Computed values

crystal  space group  system  theory  remark  result
Ge0.875Mg0.125Se  Immm  random alloy  r²SCAN+rVV10  The cell didn't keep the structure that is given, since the atoms of one kind of site moved 0.17 Å together, so its values are those of a distorted form; The semilocal gap was 0.09 eV narrower at other k-points than at the end members' valleys, so the gap is too wide by about that  ⟨Ge–Se⟩ bond length 2.85 Å; ⟨Mg–Se⟩ bond length 2.78 Å
Cu2LaO4  No. 88  (0 0 1) surface, top layer half a layer of Cu, then 2 O  DFT (r2SCAN)  -  magnetic moment within the atomic spheres of the uppermost Cu atoms 0.56 μ_B
SnPt2Gd  No. 194  -  DFT (r2SCAN)  -  DOS at E_F with SOC 0.45 per eV per atom
A15 V3Si  -  (1 1 0) surface, top layer Si, then V and, on the other side, top layer V, then V and V  DFT (r2SCAN)  -  surface energy averaged over both terminations 2.65 J m-2; mean surface stress (f_xx + f_yy)/2 (tension positive) 2.1 N/m